Computed values

According to MACE-MPA-0 (machine-learned potential), V6N in P-31m, trigonal has a heat of formation of -0.28 eV atom⁻¹.
According to rigid-ion Morse (force field), Zn5MgO6 in P31m, trigonal has a C44 of 42.37 GPa, a ν (Hill average) of 0.381, a polycrystalline longitudinal sound velocity of 6.071 km s⁻¹, a transverse sound velocity v_t of the polycrystalline aggregate of 2.664 km s⁻¹ and an elastic Debye temperature θ_D of 394.5 K.
According to PBEsol, La3SbAs2 in Immm, orthorhombic has a volume per atom of 30.2 Å³/atom.
According to r²SCAN, Au2BaO4 in I41/a, tetragonal (+2.4% uniaxial strain along [001]) has a strain energy per atom of 4.500 meV per atom and a stress along the uniaxial loading direction (positive for tension) of 3.965 GPa.
At the r²SCAN level, SnTaBa2O6 in P4/mmm, tetragonal shows a cell parameter a of 4.153 Å, a lattice constant c of 8.418 Å, a mass per unit volume of 7.668 g/cm³, a ⟨d_NN⟩ of 2.212 Å, a smallest first-neighbour distance of oxygen of 1.957 Å and a longest O–neighbour distance in the first coordination sphere of 2.076 Å.
According to LDA, MgCu3B in Pm-3m (remark: without LO-TO splitting) has a highest Γ-point phonon frequency of 669 1/cm.
According to r²SCAN, InPtAu2 in I4/mmm, tetragonal (remark: doubtful) has a c-axis resistivity scaling figure of merit (ρ_0λ) of 9.256 10⁻¹⁶ Ω m².
According to PBEsol, CGe9Si2 in P3m1 has an electronic density of states near the Fermi level (within about 0.4 eV) of 0.113 states/eV per atom, a Hill shear modulus of 50.57 GPa, a Hill Young's modulus E_H of 125.0 GPa, a C11 of 146.2 GPa, a C12 of 50.44 GPa and a C13 of 31.56 GPa.
At the HSE06 level, GaIn2N3 in P-3m1, trigonal (at 20 GPa) shows a theoretical band gap of 2.19 eV.
At the PBEsol level, Li5PO in P4/mmm, tetragonal shows a theoretical band gap of 0.39 eV.
According to MACE-MPA-0 (machine-learned potential), ordered Mg0.25Cd0.25Hg0.5Te in P-42m, tetragonal has a transverse sound velocity v_t of the polycrystalline aggregate of 1.487 km s⁻¹ and an elastic Debye temperature θ_D of 149.8 K.
At the HSE06 level, InPdHf2 in P4/mmm, tetragonal shows an incompressibility of 120 GPa.
At the HSE06 level, half-Heusler CoZrAs shows a heat of formation of -0.88 eV atom⁻¹.
According to PBEsol, Fr6Se2IBr in P-6m2 (remark: without LO-TO splitting) has a highest Γ-point phonon frequency of 141 1/cm.
According to r2SCAN+rVV10, NiCr2SnO6 in R3 has a total magnetic moment per atom of 0.40 μB/atom.
At the PBEsol level, InCdSr in C2/m, monoclinic shows a heat of formation of -0.44 eV atom⁻¹.
According to PBEsol, KInSi in P-6m2 has a volume per atom of 30.8 Å³/atom.
According to PBEsol, ordered Ca2Pd2Zn0.5Hg0.5 in C2/m, monoclinic (remark: without LO-TO splitting) has a highest Γ-point phonon frequency of 221 1/cm.
At the r²SCAN level, YAgSSe in Cmm2 shows a low-frequency dielectric constant of 17.3.
At the r²SCAN level, RuYSi in P-6m2, hexagonal shows a volume per atom of 19.6 Å³/atom.
At the PBEsol level, Sb4GaNAs4 in I-4, tetragonal shows an incompressibility of 48 GPa.
According to r²SCAN, ordered Mg0.2Hg0.8S0.2Te0.8 in I-4m2, tetragonal (-1.5% biaxial strain in the (001) plane) has an out-of-plane strain normal to (001) of 2.148 %.
According to HSE06, InAl3P2Sb2 in Cm (+2% biaxial strain in the (001) plane) has a theoretical minimum direct energy gap of 1.698 eV, a strain energy per atom of 7.422 meV per atom and an average in-plane stress (tensile positive) of 2.268 GPa.
At the r2SCAN+D3(BJ) level, BiAsS in C2/m, monoclinic (at 1 GPa) shows a lowest zone-center optical phonon frequency (negative if imaginary) of -46.67 1/cm.